First-principles data

| compound | symmetry | case | functional | remark | result |
|---|---|---|---|---|---|
| Y₂O₂Te | #139 | V_{Y} center | r2SCAN with HSE06 band edges | further charges may be stable | number of unpaired electrons in the -2 charge state 1; number of unpaired electrons in the -3 charge state 0.00 |
| 1T-SnSeS | - | V_{Se} center | r2SCAN+rVV10 with HSE06 band edges | - | number of unpaired electrons in the +2 charge state 0.00; number of unpaired electrons in the +1 charge state 1; number of unpaired electrons in the 0 charge state 0.00 |
| Cs₃Y(PO₄)₂ | #4 | N_{O} center, 2a site at (0.48, 0.8, 0.21) | r2SCAN with HSE06 band edges | - | number of unpaired electrons in the +1 charge state 2; number of unpaired electrons in the 0 charge state 1; number of unpaired electrons in the -1 charge state 0.00 |
| kyawthuite (BiSbO₄) | #15 | N_{O} center, 8f (0.19, 0.46, 0.68) | r2SCAN with HSE06 band edges | - | number of unpaired electrons in the +1 charge state 2; number of unpaired electrons in the 0 charge state 1; number of unpaired electrons in the -1 charge state 0.00 |
| CaMg₂Bi₂ | #164 | O_{Bi} center | r2SCAN+rVV10 with HSE06 band edges | - | number of unpaired electrons in the +1 charge state 0.00; number of unpaired electrons in the 0 charge state 1; number of unpaired electrons in the -1 charge state 0.00 |
| Ba₃(BO₃)P | #194 | V_{B} center | r2SCAN with HSE06 band edges | further charges may be stable | number of unpaired electrons in the -1 charge state 0.00; number of unpaired electrons in the -2 charge state 1; number of unpaired electrons in the -3 charge state 0.00 |
| Sr₂ZnMoO₆ | #87 | F_{O} center, site multiplicity 8, Wyckoff letter h, frac. coords 0.22 0.3 0 | r2SCAN with HSE06 band edges | further charges may be stable | number of unpaired electrons in the +1 charge state 0.00; number of unpaired electrons in the 0 charge state 1 |
| AgAlSiSe₄ | #82 | P_{Si} center | r2SCAN+rVV10 with HSE06 band edges | - | number of unpaired electrons in the +1 charge state 0.00; number of unpaired electrons in the 0 charge state 1; number of unpaired electrons in the -1 charge state 0.00 |
| CaWO₄ | #88 | Wᵢ center | r2SCAN with HSE06 band edges | further charges may be stable | number of unpaired electrons in the +4 charge state 0.00; number of unpaired electrons in the +3 charge state 1; number of unpaired electrons in the +2 charge state 0.00; number of unpaired electrons in the +1 charge state 1; number of unpaired electrons in the 0 charge state 0.00 |
| Cu₂CdSnTeSe₃ | #8 | V_{Sn} center | r2SCAN+rVV10 with HSE06 band edges | - | number of unpaired electrons in the -1 charge state 1 |
| BaGeSi3O9 | P-6c2 | P on Si's site | r2SCAN with HSE06 band edges | - | number of unpaired electrons in the +1 charge state 0.00; number of unpaired electrons in the 0 charge state 1; number of unpaired electrons in the -1 charge state 0.00 |
| Ag₂AlBS₄ | #82 | Ni_{Al} center | r2SCAN with HSE06 band edges | - | number of unpaired electrons in the +1 charge state 4; number of unpaired electrons in the 0 charge state 3; number of unpaired electrons in the -1 charge state 2; number of unpaired electrons in the -2 charge state 1 |